Computed values

- RbBr6Cl (P1): r2SCAN+rVV10 average Rb Bader charge 0.87 e, average Br Bader charge -0.08 e, average Cl Bader charge -0.37 e
- Na2InPuF8 (Pmmm): HSE06 computed band gap Eg 2.66 eV
- GdTbCl6 (C2): r2SCAN+rVV10 minimum terbium–chlorine bond distance d_min 2.65 Å, minimum gadolinium–chlorine bond distance d_min 2.67 Å
- K2ScSbTe4 (P2/m): r2SCAN+rVV10 minimum scandium–tellurium bond distance d_min 2.96 Å, minimum antimony–tellurium bond distance d_min 3.06 Å, minimum potassium–tellurium bond distance d_min 3.44 Å
- CsKNpCl6 (P-31c): r2SCAN+rVV10 shifted to the HSE06 gap refractive index for 589 nm light polarised normal to the c axis 1.69, refractive index n in the crystallographic c direction at λ = 589 nm 1.67
- C4H16Cl6N2Sn (Pnnm): r2SCAN+rVV10 average N Bader charge -1.10 e, average H Bader charge 0.17 e, average Sn Bader charge 2.14 e, average C Bader charge 0.27 e, average Cl Bader charge -0.64 e
- BaGaSnH (P3m1): r2SCAN B/G ratio 1.28, longitudinal elastic wave velocity (vl) 3.90 km/s, transverse elastic wave velocity vt 2.41 km/s, mean sound velocity vm 2.66 km/s, θ_Debye 273 K, κ_min 0.58 W/m-K
- Zr5Zn3 (Cmmm): r2SCAN occupation n_4d per Zr atom 3.4, barycentre of the filled part of the Zr 4d band referenced to the Fermi energy -1.42 eV, occupation n_3d per Zn atom 9.9, barycentre of the filled part of the Zn 3d band referenced to the Fermi energy -7.08 eV